First-principles data

At the HISS level, the (10$\bar{1}$0) surface plane of AcOH in R$\bar{3}$m (7.2 Å thick) shows a calculated band gap of 3.8 eV.
According to PBEsol+DMFT, a Cr-on-Cu substitution (site 1 of 2) in enargite-type Cu$_3$PS$_4$ (Cr doping level: 16.7%) has a maximum long-time d-shell magnetic moment in the paramagnetic phase of 4.688 μB and a highest instantaneous on-site magnetic moment of the d electrons of 4.722 μB.
At the r²SCAN-L level, the (101) surface plane of Al$_8$Ru in I4/mmm (14.2 Å thick) (remark: doubtful: it includes the strain energy of another functional's geometry) shows a specific surface energy of 1.1 J/m².
According to DFT (r2SCAN), a Ga-on-C substitution (site 1 of 2) in Y$_2$C$_3$N$_6$ in C2/m (site fraction 1/9) has a substitution energy of 3.6 eV.